When the (010) surface of PdAuSn8 [C222] (11.7 Å film) is calculated with WC, the WF is 4.1 eV.
We ran PBE+D3(BJ) on NbMoSe4 [Cm, no. 8] and found that its ΔHf is -0.8 eV atom⁻¹.
When Sr2TiSnO6 [I4/m] is calculated with PBE, the atomic volume is 13 Å³ per atom.
When ZrTi2PdSi4 [Pm, no. 6] is calculated with r²SCAN, the D(E) averaged from about 0.4 eV below to about 0.4 eV above EF is 0.566 states/eV per atom.
We ran r2SCAN+D3(BJ) on an ultrathin sheet of Ge5SiAsP5 [Cm, no. 8] (3 ML) (remark: doubtful) and found that its ionization energy is 5.4 eV.
We ran PBEsol on a neutral Cd vacancy in Mg2CdZnO4 [P3m1] (32-atom cell) and found that its total spin moment per cell is 2 μB and its largest local spin magnetic moment μ_spin is 0.400 μB.
We ran PBEsol on the Zn2SSe (010) surface [Cm, no. 8] (slab thickness = 3.9 Å) and found that its mean nearest-neighbour distance is 2.274 angstrom, its separation of the film's two opposite outermost atomic planes is 2.662 angstrom and its closest atom–atom distance is 2.238 angstrom.
We ran HSE06@PBE on the CdHgS2 (110) surface [Pmn21, no. 31] (slab thickness = 14.6 Å) and found that its calculated bandgap is 1.7 eV.
We ran HSE06@PBE on Zn2SnGeO6 [R3, no. 146] and found that its calculated widest DOS gap near the Fermi level EF is 2.906 eV and its calculated E_gap (HOMO-LUMO) is 2.906 eV.
As measured, SiO2 (quartz, P3121) has a mean surface energy of 0.78 J/m² (powder). When the (0001) facet of low quartz (SiO2) (slab thickness = 18.4 Å) is calculated with PBE+D3 (remark: doubtful: it includes the strain energy of another functional's geometry), the surface energy is 2.3 J/m².
We ran r²SCAN on the Cu_Au defect in B2 MgAu [Pm-3m, no. 221] (on 1 of 16 sublattice sites) (remark: doubtful) and found that its substitution energy is 1.1 eV.
We ran TPSS on B3 AlSb and found that its highest phonon frequency at q = 0 for the cell used in the calculation is 334.4 1/cm.